Computed values

compound & symmetry & method & result \\
\hline
RhCaSrSi & R3m, rhombohedral & r2SCAN+rVV10 & exfoliation energy 49.4 meV/Å^2; exfoliation energy 181 meV/atom; monolayer density of states at the Fermi level 0.75 per eV per atom; work function difference ΔΦ between the two faces of the monolayer 0.32 eV; net moment μ_net of the free-standing layer 0.34 μB per formula unit \\
ordered CoSeBr₀.₅Cl₀.₅ & Pmm2, orthorhombic & r2SCAN+rVV10 & exfoliation energy 18.3 meV/Å^2; exfoliation energy 49 meV/atom; monolayer density of states at the Fermi level 0.15 per eV per atom; band overlap energy of an isolated layer 0.25 eV; work function difference ΔΦ between the two faces of the monolayer 0.42 eV \\